First-principles data

Crystal	Symmetry	System	Theory	Remark	Result
triclinic copper tungstate	P-1, triclinic	-	r2SCAN+U	without scattering by spins	a-axis lattice thermal conductivity κ_lat at 300 K (r2SCAN+U, phonon BTE) 5.44 W m-1 K-1; κ_lat,b (300 K, BTE, r²SCAN+U) 8.42 W m-1 K-1; κph ∥ c (300 K, BTE, r2SCAN with Hubbard U) 4.73 W m-1 K-1; phonon thermal conductivity κph in the direction where it is highest, from the Boltzmann equation with r2SCAN+U at 300 K 9.29 W m-1 K-1; κl,avg (300 K, isotopically pure, BTE, r²SCAN+U) 6.46 W m-1 K-1
(100) BiScO4 surface	P2/c, monoclinic	-	r2SCAN+rVV10	-	surface formation energy 1.34 J/m²
double perovskite La2MgGeO6	-	-	hybrid DFT (HSE06)	-	heat of formation -2.95 eV/atom
NaHf3N4	Pm-3m	-	DFT (r2SCAN)	-	D_calc 11.14 g cm⁻³; energy above the convex hull of competing phases 122 meV per atom; cohesion energy 6.52 eV/atom; electronic DOS g(EF) 0.12 per eV per atom
InSbSe	Pm	(010) surface	r2SCAN+rVV10	perhaps lowered by a distortion	surface formation energy 0.70 J/m²
Ti3CrAl2	Cmmm, orthorhombic	-	r2SCAN, harmonic	-	ω_max (r2SCAN) 405 cm-1; ω_min at cell-doubling q-points (r2SCAN, negative if imaginary) 55 cm-1; top-to-bottom frequency ratio of the lowest-lying gap in the r2SCAN phonon spectrum (set to 1 in the absence of a gap) 1.00
CdZnSe2	P-4m2	-	r2SCAN+rVV10	-	G 20 GPa; E 55 GPa
ScTa2O6	P321	-	DFT (r2SCAN)	-	maximum on-site magnetic moment 0.21 Bohr magnetons; μ0M 0.11 T; spin polarization ratio at the Fermi energy (absolute value) 62 %; min(E_non-FM) − EFM 5 meV per magnetic atom
(112) Sc8RuAg2 surface	C2/m, monoclinic	-	DFT (r2SCAN)	-	work function φ 3.57 eV
RbGe (rubidium germanide)	I4_1/acd, tetragonal	-	perturbation theory (r2SCAN)	-	AMSET input high-frequency relative permittivity 6.4
Cu2SiS3	Cc, monoclinic	-	a learned potential, at 300 K with vibrations, on a structure that the potential relaxed and DFT didn't	-	V(300 K) from an ML potential including phonons 17.68 A^3/atom
Ag2BeGeSe4	I-4, tetragonal	-	DFT (r2SCAN)	-	G 18 GPa; E 50 GPa
BaPdSi3	I4mm, tetragonal	-	DFT (r2SCAN)	-	imaginary part of the interband dielectric function averaged over 800–2500 nm 31.8; ⟨σ_abs⟩/V over the 700–1350 nm band for a small sphere in H₂O 6.3 μm² per μm³; ⟨σ_abs⟩/V over the 400–700 nm band for a small sphere in H₂O 14.2 μm² per μm³
La2YC	P-3m1, trigonal	-	DFT (r2SCAN)	-	maximum on-site magnetic moment 0.65 Bohr magnetons; μ0M 0.00 T; spin polarization ratio at the Fermi energy (absolute value) 0.00 %; min(E_non-FM) − EFM -14 meV per magnetic atom
(120) Hf2O surface	Pnnm, orthorhombic	-	DFT (r2SCAN)	-	work function φ 3.76 eV
Cd2SnGeP4	I-4, tetragonal	-	G0W0@r2SCAN (with r2SCAN's spin-orbit coupling added)	-	computed direct QP gap (G₀W₀+SOC) 1.37 eV; computed minimum direct gap minus fundamental gap from G0W0 with spin-orbit coupling 0.00 eV